Calculated properties

DFT (r2SCAN) gives matlockite ClFPb (at 1 GPa) a CBM effective mass of 0.43 m₀. LAK predicts that a 2D slab of Ge3O9Sb2 (+1% uniaxial strain in its plane, at right angles to a shortest lattice vector) (remark: doubtful) has a CBM effective mass of 6.74 m₀.